Simulation summary

According to r2SCAN+rVV10 with HSE06 band edges, P-3m1 SrMg2As2(0001) on P-3m1 Ge2Sb2Te5(0001) has a valence-band offset (SrMg2As2 minus Ge2Sb2Te5) of 0.39 eV and a conduction-band offset (SrMg2As2 minus Ge2Sb2Te5) of 1.92 eV.